HSE06 gives RbYSe2 (space group R-3m, no. 166) a calculated bandgap of 2.8 eV.

GW (G₀W₀@HSE06) predicts that CsRbH2 (space group R-3m) (start: HSE06) has a calculated bandgap of 5.2 eV.

DD-RSH-CAM predicts that BeB2S4 (space group I-4, no. 82) has a calculated bandgap of 3.5 eV.

r2SCAN+rVV10 gives Ca4PtO6 (space group R-3c, no. 167) a calculated bandgap of 2.9 eV.

r2SCANh gives BaSrCaP2 (space group P21/m, no. 11) a calculated bandgap of 2.2 eV.

HSE06 predicts that RbPtAs (space group P21/c, no. 14) has a calculated bandgap of 0.0 eV.

QSGW predicts that Li2MgSiSe4 (space group Pmn21, no. 31) has a calculated bandgap of 5.1 eV.

r2SCAN gives Nb7N12 (space group P-6, no. 174) a calculated bandgap of 0.0 eV.

HSE06 predicts that K6BiH2I (space group Fm-3m, no. 225) has a calculated bandgap of 2.0 eV.

HSE06 gives HeAlF3 (space group P-62m, no. 189) a calculated bandgap of 10.9 eV.

HSE06 gives KLuPtHfO6 (space group R3, no. 146) a calculated bandgap of 3.6 eV.

PBE predicts that Te (space group I41/amd) has a calculated bandgap of 0.0 eV. Experimentally, Te (trigonal) has a band gap of 0.33 eV (300 K, direct).

r2SCAN+U predicts that Mn3As2 (space group P-3m1, no. 164) has a calculated bandgap of 0.6 eV.

r2SCAN predicts that Cs2TeBr2F4 (space group I4/mmm, no. 139) has a calculated bandgap of 2.8 eV.

r2SCAN+U predicts that K3U4O12 (space group P4/nmm, no. 129) has a calculated bandgap of 1.4 eV.

r2SCAN+U gives NaLiV2O4 (space group Cm, no. 8) a calculated bandgap of 0.0 eV.

r2SCAN+rVV10 gives RbMnFeS3 (space group C2/c, no. 15) a calculated bandgap of 0.5 eV.

PBE predicts that MgAu6Ga2 (space group P-62m, no. 189) has a calculated bandgap of 0.0 eV.

r2SCAN predicts that Co2PdPt2 (space group P41212, no. 92) has a calculated bandgap of 0.0 eV.

r2SCAN predicts that CuFe2CrS5 (space group Pnma) has a calculated bandgap of 0.2 eV.

HSE06 gives MgB2Te2Cl2 (space group P3m1, no. 156) a calculated bandgap of 2.2 eV.

r2SCAN gives Na2CdSn (space group P63/mmc, no. 194) a calculated bandgap of 0.0 eV.

HSEsol predicts that CaMg3Se4 (space group Pm) has a calculated bandgap of 3.4 eV.

HSE06 predicts that α-germanium selenide has a calculated bandgap of 0.3 eV. Experimentally, it has a band gap of 1.16 eV (orthorhombic).